ZrMgAg2SeS3 in Pm / HSEsol / calculated Eg^dir 1.759 eV
AuPt4Mn5 in P4/mmm, non-spin-polarized / r2SCAN / electronic density of states near the Fermi level (within about 0.4 eV) 1.620 states/eV per atom / energy relative to the FM-initialized state 1896 meV per Mn atom
AlYSc2N4 in Cm / PET-OMat-S (machine-learned potential) / cell volume per atom 12.0 Å3/atom
ordered CaSi0.25Ge0.75 in Cm / r2SCAN+D3(BJ)+SOC / electronic density of states near the Fermi level (within about 0.2 eV) 0.378 states/eV per atom
BaZrPbO5 in C2/c / MACE-MPA-0 (machine-learned potential) / cell volume per atom 17.4 Å3/atom
BiPd5Mn in P4/mmm, two-up, one-down spin sequence / GAM (remark: doubtful) / energy relative to the ferromagnetically initialized state 20.31 meV per Mn atom
α-Bi2O3 / r2SCAN / calculated band-gap energy 2.68 eV [lab value: band gap = 2.8 eV (α, monoclinic)]
Cd2Ba7Li2P12O40 in P-1 / RS-DDH / calculated Eg^dir 7.524 eV
C16H10ZnN4O2 in P-1, pressurized to 1 GPa / r2SCAN+D3(BJ) / cell volume per atom 9.2 Å3/atom
ordered Mo2In0.5Al0.5C in P-6m2 / optB88-vdW / E_form -0.11 eV/atom
MnZn3O4 in Pmmm / rigid-ion Morse (force field) / cell volume per atom 9.5 Å3/atom
Ge6H22N2O6P2 in P21/c / rVV10 / calculated Eg^dir 3.436 eV
NbAu3Te4 in Ima2 / revTPSS (remark: doubtful: it includes the strain energy of another functional's geometry) / ΔE vs. P-43m order 151.2 meV/atom
Zr3NiGe2Si2 in Pmm2, at 10 GPa / r2SCAN / largest Ni–ligand distance in the first coordination shell 2.474 Å / volume change -6.798 %
InPt6Pd2 in Imm2 / PBEsol / cell volume per atom 15.3 Å3/atom
wurtzite CdO in P63mc, relaxed from Cmc2_1 / MVS / calculated Eg^dir 0.441 eV [lab value: CdO (rocksalt, Fm-3m): smallest direct gap = 2.3 eV (optical band gap)]